With DFT (r2SCAN), we obtain for the (110) surface of La21Mn8C12Bi7 (space group Fm-3m) (ending in 2 Bi over 2 La and 4 La) a surface energy of 0.96 J/m2.
Calculations on the F_{O}-Zr_{Hf} associate in orthorhombic hafnium oxide (space group Pca2₁) with DFT (r2SCAN) yield a binding energy (positive if they attract) (F_O(+1) + Zr_Hf(0) → F_O–Zr_Hf(+1)) of 0.00 eV and a binding energy (positive if they attract) (F_O(0) + Zr_Hf(0) → F_O–Zr_Hf(0)) of 0.30 eV.